Calculations on an individual N atom on an unsupported graphene layer without defects (at the saddle point for passage through the sheet) with rev-vdW-DF2 on r2SCAN+rVV10 geometries (remark: bonds of the sheet break open; the spin state depends on the k-mesh) yield a net spin magnetic moment μ_s of 0.70 μ_B.

Calculations on gaseous SiF3(O2CH)⁺ (doublet, cation of: trifluoro(formato)silane) with ωB97X-D3(BJ) yield a zero-point vibrational energy of 0.893 eV, a lowest harmonic vibrational frequency of 35 1/cm and a highest harmonic frequency of 3007 1/cm.

Calculations on an O atom (bonded to 2 In and 3 Zn at 1.95 to 2.50 Å) in amorphous oxide of In and Zn in the atomic ratio 1:1 (quenched sample no. 4, free of defects) with LAK on r2SCAN geometries (remark: such values missed their lab check; a learned potential made the glass) yield an electric quadrupole coupling constant C_Q of the O-17 nucleus of 2.85 MHz.

With rev-vdW-DF2, we obtain for interstitial O in the subsurface of Si-terminated CoSi2(111) (2.0 × 10¹⁴ O atoms/cm², most stable position down to a depth of 2.58 Å) an O local vibrational mode (LVM) frequency, lowest of three, host frozen of 195 1/cm, an O vib. freq. (fixed host, 2nd highest of 3 modes) of 630 1/cm and a highest of the three vibrational frequencies of O (host atoms fixed) of 708 1/cm.

With ωB97X-D3(BJ), we obtain for Ru(dmbd)(CO)2(g) + H2O(g) → RuH(dmbd)(OH)(CO)2(g) (oxidative addition) (dmbd: 2,3-dimethylbutadiene) an activation entropy at 298 K and 1 bar relative to the separated reactants on the singlet surface of -156.9 J/(mol K) and a ΔZPVE from the separated reactants to the singlet TS of -1.7 kJ mol⁻¹.

With rev-vdW-DF2, we obtain for cyclo[C(CH3)(SiH2)CHCHCHCH] on the Si termination of PtSi(011) (axis setting b < a < c) (remark: this method missed its lab check) a formation energy referenced to gas-phase CH4, SiH4 and H2 of 4.23 eV.

With DD-PBE0, we obtain for interstitial H in amorphous In-Ga oxide (In:Ga = 1:1) (180-atom sample no. 6) (remark: a learned potential made the glass; not checked against measurements) a +1/-1 charge-state transition level measured downward from the CBM (each charge at its preferred site, non-hydride configurations excluded at -1) of -0.60 eV and an E_CBM − ε(+1/-1), each charge state in its own ground-state site of -0.32 eV.

Calculations on wurtzite AlN with Zn on 8.33% of the cation sites and Si on 8.33% of the cation sites ((0001) film at +2% biaxial strain, one quasi-random Al40Zn4Si4N48 cell, uniform polarization reversal through the layered hexagonal structure) with r2SCAN+rVV10 yield a V_TS per cation of 18.83 Å³, a c/a ratio at the transition state of 1.374 and a calculated band gap (at the transition state) of 3.71 eV.

Calculations on nitrogen incorporated in place of oxygen in an amorphous oxide of In, Ga and Zn in the atomic ratio 2:2:1 (oxygen position formerly bound to one zinc (1.91 Å) and three indium atoms (2.14, 2.18, 2.25 Å)) with HSE06 (relaxed in HSE06) (remark: a learned potential made the glass; not checked against measurements, and a related check on crystals missed; one site in one model) yield a (+1/0) defect level below the bottom of the conduction band of 0.91 eV and a (+1/0) defect level above the top of the valence band of 1.74 eV.

With rev-vdW-DF2//r2SCAN+rVV10, we obtain for the reaction O-H* + HfCp(NMe2)3 → O-Hf(NMe2)3* + CpH (HfCp(NMe2)3 = (cyclopentadienyl)tris(dimethylamido)hafnium) on amorphous SiO2 with 4.1 OH per nm² (1.45 nm² cell) (remark: r2SCAN+rVV10 missed its lab check on barriers; a lower path may exist; one patch of a glass that a learned potential made; the slab has a lower form) an energy barrier with respect to the adsorbed state of 1.48 eV and a ΔE‡ relative to the separated reactants of 0.33 eV.

With r2SCAN+rVV10, we obtain for P42/nmc-phase HfO2 with 6.25% Al cation substitution, charge-compensated by vacancies on 1.56% of O sites, plus uncompensated vacancies on another 1.56% of O sites (fully relaxed, single Hf30Al2O62 SQS) (remark: the tetragonal cell is distorted, and is tetragonal only on average) a mean q_B(Al) of 2.58 e, a mean q_B(Hf) of 2.69 e and a mean q_B(O) of -1.39 e.

With r2SCAN+rVV10, we obtain for a surface Ir atom (bonded to O and 9 Ir, and to N of the adsorbate; 1.1 Å below the adsorbate-free surface's top heavy atom) beside intact adsorbed aniline on Ir(111), with a quarter layer of O in fcc hollows (2×2) (coverage 0.98 per nm²) (remark: a bond of the surface opens) a length of the Ir–O bond of 2.09 Å, an Ir-Ir bond length (min) of 2.65 Å, a d_max(Ir–Ir) of 2.92 Å and a substrate–adsorbate bond distance d(Ir–N) of 2.14 Å.

Calculations on YNiP (P63/mmc, #194) (cell and coordinates from the r²SCAN meta-GGA) with LAK yield a ⟨v_F⟩ of 4.53 ×10⁵ m/s.

With GGA-PBEsol, we obtain for Ni6 cluster on Ti(0001) (lowest-energy flat-lying configuration) (remark: the program warned about an electronic state; the slab's magnetism may be an artefact) a r_min(Ni-Ni) within the cluster of 2.50 Å, a shortest distance to a surface Ti atom of 2.28 Å, a net Hirshfeld spin moment of the cluster of 0.0 μ_B and a metal–support adhesion energy of the whole cluster, with the free cluster held in its adsorbed shape (positive if bound) of 23.75 eV.

Calculations on OsSi (osmium monosilicide) (Pm-3m, #221) (exactly stoichiometric) with r2SCAN + transition-state theory with r2SCAN vibrations (remark: this method missed its lab check on diffusion in compounds; uses lower magnetic states in which it wasn't relaxed; a lower path may exist) yield an Arrhenius activation energy of the Si net-transport diffusion coefficient (not the tracer one) at 300 °C of 2.92 eV, a log10 of the mass-transport (non-tracer) diffusion coefficient of Si in cm²/s at 100 °C of -40.4, a log10 of the mass-transport (non-tracer) diffusion coefficient of Si in cm²/s at 300 °C of -26.6, a log10 of the mass-transport (non-tracer) diffusion coefficient of Si in cm²/s at 400 °C of -22.8, a pre-exponential factor of the net-transport (not tracer) diffusion coefficient of Si of 0.1 cm²/s and an activation volume ΔV* of the net-transport diffusion coefficient of Si (not the tracer coefficient) of 1.13 atomic volumes.

Calculations on Mo-site Ge impurity at the mixed dislocation (b = 1/2⟨111⟩, character angle 71°) in Mo (molybdenum) (Im-3m, #229) (slip vector 1/2⟨111⟩ on (110), line sense along ⟨111⟩, one defect per 8.1 Å of dislocation length) with GGA-PBEsol yield a shortest interatomic distance to Ge at the core of 2.47 Å, a Löwdin Q(Ge), core site of -0.47 e, a separation between the most favourable binding site and the centre of the dislocation core of 1.3 Å and an excess Voronoi volume of the lowest-energy site, evaluated in the undecorated dislocation core of -3.4 %.

Calculations on the band of the antisymmetric C-H stretch of CH3 bonded to C (6 modes per cell) at the reacting site after the step O-H* + Hf(NEtMe)4 → O-Hf(NEtMe)3* + HNEtMe on Si(100)-(2×1) with 0.5 ML OH and 0.5 ML H (one of each on every dimer, OH all on one side of the row) (slab model with a cell area of 1.2 nm²) with r2SCAN+rVV10 (remark: the product may have lower forms) yield a mean bond distance of the stretching bonds of 1.093 Å and a bond-projected interatomic force constant in Cartesian coordinates of 29.7 eV/Å².

With r2SCAN+rVV10, we obtain for a shorted capacitor of wurtzite Al0.67Sc0.33N (0001) between Al(001) electrodes (8 cation planes thick, ordered alloy with zigzag chains of the rarer cation, fcc Al strained to fit the film, abrupt single-domain model, at the interface that the polarization points away from) (remark: not checked against measurements; an electrode reconstructed) a film–electrode spacing, measured from the outermost cations to the first electrode plane of 2.49 Å, a buckling of the first electrode layer of 0.96 Å, a Bader charge per unit area of the electrode half nearer the interface of 5.73 e/nm², an average Bader charge of the film's outermost N atoms of -2.29 e and a height of the film's outermost N atom relative to its last cation plane of 0.61 Å.

Calculations on the reaction B-C + H2 → B-H + H-C of one molecule with one B-C bond in amorphous SiBCN with 8% H (modelled as Si28B24N54C8H10) (at one 1.64 Å bond picked for a low transition state, with the attacked B bonded to 1 N and 2 C, and the leaving C to 2 B and 2 Si at angles of 91°, 117° and 121° to the bond) with r2SCAN+rVV10 (remark: the glass is a bond-switching model; other bonds change too; this glass's gap and easiest reactions may be those of defects) yield a ZPE(TS) − ZPE(free gas) − ZPE(empty glass) of 0.18 eV.

Calculations on polar orthorhombic (Pca21) HfO2 with Y on 6.25% of the cation sites, Ti on 3.12% of the cation sites and compensating vacancies on 1.56% of the O sites (stress-free, one quasi-random Hf29Y2TiO63 cell, single domain, axis 1 the long one and 3 along the polarization as counted from fluorite) with DFT-LDA (remark: not checked against measurements) yield a d33 of -2.2 pm/V, a d31 of -1.1 pm/V, a d32 of -1.8 pm/V, a d15 of -0.8 pm/V, a d24 of 8.8 pm/V and a clamped-film piezoelectric coefficient d33,f along c of -3.15 pm/V.

With r²SCAN, we obtain for an O atom (bonded to 2 Ga and 2 Zn; 2.83 Å from the defect) at interstitial H (charge -1; as H on metal; nearest metals Ga at 1.6 Å, Zn at 1.9 Å, Ga at 2.5 Å, Zn at 3.2 Å and Zn at 3.5 Å) in amorphous indium gallium zinc oxide with an atomic ratio of In:Ga:Zn = 1:3:6 (remark: such values missed their lab check; a learned potential made the glass; usually not the lowest form at this charge; the sign means little, as η is near 1) an electric quadrupole coupling constant C_Q of the O-17 nucleus of 2.60 MHz and a quadrupole asymmetry parameter η of 0.91.

With rev-vdW-DF2 on r2SCAN+rVV10 geometries, we obtain for one W atom on free-standing monolayer 1H-WSe2 with a vacancy of one W and all its six Se neighbours (remark: not checked against measurements; the empty opening is metastable; leaving the opening costs more) a permeation barrier across the sheet, referenced to the landing site of 0.85 eV.

With RPBE//rev-vdW-DF2, we obtain for I/TiSi(210) (adatom, Si-terminated surface, b < c < a) (remark: the same calculation in rev-vdW-DF2 missed its lab check on binding energies) a harmonic Gibbs free energy of adsorption at 10 Pa and 200 °C of -1.11 eV, a harmonic Gibbs free energy of adsorption at 10 Pa and 300 °C of -0.91 eV and a harmonic Gibbs free energy of adsorption at 10 Pa and 400 °C of -0.71 eV.

With r²SCAN, we obtain for regular Zn-O bond near the a-Al2O3/a-InGa3Zn2O8 interface (0.5 Å into the amorphous InGa3Zn2O8 from interface 2, total charge 0, reaction: Zn-O + H2 → Zn-H + H-O) (remark: one path at one site in one model; the H2 is bound to the site; the start is hardly a minimum; not checked against measurements) an energy change from the isolated neutral site and gaseous H2 to the initial state of 1.15 eV.